First-principles data

Si3H8(ads) on Si-terminated t-MoSi2(112) (F precoverage = 14.5 nm⁻²), 1.24 nm² surface supercell; rev-vdW-DF2 (remark: the surface itself rearranges; the layer rearranges into a lower form than its reference; may include a further rebuilding of the surface); longest Si-H bond length within the adsorbate 1.53 Å; Si-Si bond length within the adsorbate 2.35 Å
amorphous In-Ga-Zn-O (In:Ga:Zn = 3:2:1), In atom (bonded to 6 O; 3.53 Å from the defect) at an O vacancy with one H 2.8 Å away (charge -1; as H on metal; the missing O was bonded to 4 In; the metals nearest to the vacant site are In at 1.7 Å, In at 2.0 Å, In at 2.2 Å, In at 2.4 Å and Ga at 3.4 Å); HSE06 on r²SCAN geometries (remark: such values missed their lab check, which had only other elements; a learned potential made the glass; it may ionize in a larger cell; metals trap two of the electrons, and in HSE06 such forms are almost never as stable as charge +1; the sign means little, as η is near 1); quadrupole coupling C_Q of ¹¹⁵In 162 MHz
fluorinated rutile SnO2(110), with 9.3 F per nm², reaction Sn* + 4 F* + Hacnac(g) → Sn vacancy + SnF3(acnac)(g) + HF(g) (acnac = 4-iminopent-2-en-2-olate) at a top Sn atom (originally bonded to 5 O and 1 F), 1.29 nm² cell; ωB97M-V//r²SCAN+rVV10 (remark: r2SCAN+rVV10 missed its lab check on which materials etch; sensitive to the slab's thickness); overall reaction energy per atom removed 5.28 eV
one Cl atom on free-standing monolayer 1H-WSe2 with two Se vacancies, one in each face and as close as they can be, where it lands; r²SCAN+rVV10; theoretical gap between the filled and empty levels at Γ (in a periodic sheet of 79 atoms) 0.57 eV
amorphous In-Ga-Zn-O (In:Ga:Zn = 1:4:1), O atom (bonded to 3 Ga; 3.65 Å from the defect) (the lower in shift of 2 such) at an O vacancy holding two H (charge +2; as one H on metal and a hydroxyl; the missing O was bonded to 2 Ga and 1 Zn; nearest metals Ga at 1.9 Å, Ga at 2.2 Å, Zn at 2.6 Å, Ga at 3.0 Å and Ga at 3.6 Å); DFT-r2SCAN (remark: not checked against measurements; a learned potential made the glass; without the cell's charged background, about 0.2 eV higher per unit of positive charge; with the core hole its sign may differ); initial-state O 1s binding-energy shift (relative to its element's mean in the defect-free film) 0.09 eV; initial-state O 1s binding-energy shift (relative to the same atom without the defect) 0.16 eV
V_Ir migration along the CsCl-type IrAl Σ3(111)[1-10] STGB; RPBE (remark: not checked against measurements); segregation energy from the same defect in bulk IrAl (negative if bound) 1.22 eV
gaseous IrOBr, name: bromooxoiridium; G0W0@ωB97X-D3(BJ)//ωB97X-D3(BJ) (remark: not checked against measurements); binding energy of occupied level 1 (counted from the highest, with levels of like energy grouped) 9.7 eV; binding energy of occupied level 2 (counted from the highest, with levels of like energy grouped) 10.4 eV; binding energy of occupied level 3 (counted from the highest, with levels of like energy grouped) 12.1 eV; binding energy of occupied level 4 (counted from the highest, with levels of like energy grouped) 12.9 eV; binding energy of occupied level 5 (counted from the highest, with levels of like energy grouped) 14.9 eV; binding energy of occupied level 6 (counted from the highest, with levels of like energy grouped) 16.2 eV
O-covered 4H-SiC(11-20) (bare starting surface, 22.4 O nm⁻²), reaction 1/2 O2(g) → O(surface), surface unit cell of 1.07 nm²; RPBE//r²SCAN+rVV10 (remark: r2SCAN+rVV10 missed its lab check on metals; a lower structure may exist; a rebuilt layer, which a real surface needn't reach); mean reaction energy (from zero up to this coverage) -3.05 eV; mean reaction energy (from 14.9 per nm² up to this coverage) -2.39 eV
OH-terminated α-Al2O3(0001) with 15.3 bridging OH nm⁻², band of the bend of OH bonded to two Al (2 modes per cell) at the reacting site before the step O-H* + O-Hf(OH)3* → (O)2Hf(OH)2* + H2O (earlier: HfCl4 binds at O-H and loses Cl as HCl, then H2O replaces the grafted group's Cl with OH, releasing HCl (three times)), 1.4 nm² supercell; DFT-PBEsol (remark: not checked against measurements); infrared intensity (per cell, field normal to the surface) 20 km/mol
diffusion of the interstitial H in bulk C54 TiSi2; DFT-PBEsol (remark: the same calculation in r2SCAN missed its lab check); migration barrier 0.44 eV
α-cristobalite SiO2(101) surface with 4.9 single silanol groups per nm², band of the Si-O stretch of O bonded to Hf and Si (mixed with the Hf-O stretch of O bonded to Hf and Si; one mode per cell) at the reacting site after the step O-H* + HfCp2Cl2 → O-Hf(C5H5)2Cl* + HCl, 1.6 nm² supercell; r²SCAN+rVV10 (remark: not checked against measurements; the product may have lower forms); infrared intensity (per cell, field normal to the surface) 560 km/mol
gaseous Sn(iPr-amd), name: (N,N'-diisopropylacetamidinato)tin; ωB97M-V//ωB97X-D3(BJ) (remark: not checked against measurements); adiabatic ionization energy 5.48 eV
anatase (TiO2), fluorine-yttrium pair (FO–YTi), charge +1, spin 1/2, about C2v symmetry, nucleus: O with 2 Ti at 2.13 to 2.14 Å and 1 Y at 2.33 Å, with the most spin; DFT-HSE06 (remark: a lower, rearranged state exists); isotropic ¹⁷O hyperfine coupling a -48.8 MHz; axial ¹⁷O hyperfine coupling b (A∥ = a + 2b) -130 MHz; quadrupole coupling eQVzz/h of ¹⁷O -14.7 MHz; field-gradient asymmetry η 0.29; net spin on the atom (in its Voronoi cell) 0.897 electrons; net s spin on the atom (in its PAW sphere) 0.013 electrons
a shorted capacitor of polar (Pca21) Hf0.5Zr0.5O2 (111) between Ir(111) electrodes, 6 cation planes thick, ordered alloy, fcc Ir strained to fit the film, abrupt single-domain model, polarization counted from cubic fluorite, polarized from bottom to top, with one O vacancy just under cation plane 6 from the bottom (by its place in the cubic fluorite), on a site that is fourfold in the bulk, one per 45 Å², neutral cell; PBEsol on r²SCAN+rVV10 geometries (remark: not checked against measurements); vacancy formation energy (relative to O2 at 0 K, uncorrected) 4.85 eV
clean (001)-oriented monoclinic HfO2 surface, intact adsorbed CO, adsorbate coverage of 0.95 per nm²; r²SCAN on r²SCAN+rVV10 geometries (remark: the surface is metastable, as it has a lower form; a bond of the surface opens); shift of the vacuum level by the adsorbate (relative to the adsorbate-free surface) 0.25 eV
S-substituted bixbyite Y2O3(111) (3.1 O per nm² replaced by S, starting from the bare surface), reaction O(surface) + H2S(g) → S(surface) + H2O(g), surface unit cell of 1.94 nm²; HSE06//r²SCAN+rVV10 (remark: not checked against measurements); mean reaction energy (from zero up to this coverage) -0.15 eV; mean reaction energy (from 1.5 per nm² up to this coverage) 0.03 eV
manganese substituting for Al at the Σ3 (112)[1-10] symmetric tilt grain boundary in L1₂ Al3Sc, boundary loaded with 0.61 solute atoms per nm²; r²SCAN + Landauer transport (remark: this method missed its lab check on pure metals' clean boundaries; what a magnetic solute adds depends strongly on the functional; may not be converged); specific resistance added to the clean boundary's 0.090 fΩ m²; specific resistance 1.86 fΩ m²; mean electron reflection probability 51.1 %; Landauer conductance per area 0.2745 ×10¹⁵ S/m²
H-terminated Si(110) (apart from the reaction site), band of the Si-H stretch of SiH bonded to three Si (the lower in wavenumber of 2 such; one mode per cell) at the reacting site after the step GaCl3(g) → GaCl2* + Cl* (at two bonded surface atoms (bare Si and bare Si)), 1.3 nm² supercell; DFT-PBEsol (remark: not checked against measurements; the product may have lower forms); infrared intensity (per cell, field normal to the surface) 4.8 km/mol
(Si,Ce)-codoped Hf0.5Zr0.5O2 in the non-polar Pbcn phase, with Si on 3.12% and Ce on 3.12% of cation sites, zero pressure, one Hf15Zr15SiCeO64 SQS; HSE06 on r²SCAN+rVV10 geometries (remark: not checked against measurements); highest filled level relative to the polar Pca21 phase's (aligned at the anions) -0.27 eV; lowest empty level relative to the polar Pca21 phase's (aligned at the anions) 0.03 eV
Ti2AlC (P6_3/mmc, no. 194), Mn+1AXn (MAX) phase, pulled along [2-1-10], remaining stress components fully relaxed; DFT-r2SCAN; distance between the Al-Al neighbours that the load stretches most (at 12.5% tensile strain) 3.436 Å; distance between the Al-Al neighbours that the load stretches most (at 15% tensile strain) 3.513 Å; distance between the Al-Al neighbours that the load stretches most (at 17.5% tensile strain) 3.589 Å; distance between the Al-Al neighbours that the load stretches most (at 20% tensile strain) 3.666 Å; distance between the Al-Al neighbours that the load stretches most (at 21.2% tensile strain) 3.704 Å; distance between the Al-Al neighbours that the load stretches most (at 22.5% tensile strain) 3.742 Å
hydroxylated (111) surface of bixbyite-type In2O3, bearing 3.4 bridging OH groups per square nanometre, reaction O-In(NMe2)2* + H2O → O-In(NMe2)(OH)* + HNMe2 (co-reactant's ligand exchange; following O-H* + In(NMe2)3 → O-In(NMe2)2* + HNMe2; the grafted In is bonded to two O of the surface), surface cell area 1.78 nm²; r²SCAN+rVV10 (remark: this method missed its lab check on barriers; a higher saddle may lie on the way; the barrier may be largely the molecule's release from another site); activation barrier (from the adsorbed state) 0.77 eV; transition-state energy (relative to the separated reactants) -0.56 eV; reverse barrier (from the adsorbed products) 0.42 eV; overall barrier (largest rise from any state to a later one, desorption included) 1.23 eV
bare Cu2O(111), reaction InMe3 → InMe2* + Me* (dissociative adsorption), 1.24 nm² surface cell; transition-state theory on RPBE//r²SCAN+rVV10 (remark: r2SCAN+rVV10 missed its lab check on barriers; a lower path may exist; a more strongly bound state lies off this path; the gas binds more strongly elsewhere, from where a barrier would be higher; the reference surface relaxed to a lower form; the surface rearranged as it relaxed); log10 of the rate constant of crossing the barrier in s⁻¹ (from the adsorbed state, 100 °C) 10.3; log10 of the rate constant of crossing the barrier in s⁻¹ (from the adsorbed state, 200 °C) 10.8; log10 of the rate constant of crossing the barrier in s⁻¹ (from the adsorbed state, 300 °C) 11.1; log10 of the rate constant of crossing the barrier in s⁻¹ (from the adsorbed state, 400 °C) 11.3
wurtzite GaN with 4.17% Sr and 4.17% Ge on the cation sublattice, no applied stress, one quasirandom Ga44Sr2Ge2N48 supercell, lowest-energy route found for polarity inversion of 48 f.u., path unconstrained; r²SCAN+rVV10 (remark: not checked against measurements); switching barrier 108.4 meV per formula unit
perovskite BaZrO3:Sn (6 Sn_Zr per 8 f.u.), one quasi-random atomic arrangement, vanishing stress tensor, symmetry P4/mmm, pseudo-cubic axes a, b, c from shortest to longest; DFT (LDA) (remark: the same calculation in r2SCAN+rVV10 missed its lab check; its symmetry isn't settled); soft-mode frequency along a 123 cm-1; soft-mode frequency along b 123 cm-1; soft-mode frequency along c 123 cm-1; soft-mode share of the ionic permittivity along a 0.32; soft-mode share of the ionic permittivity along b 0.32; soft-mode share of the ionic permittivity along c 0.40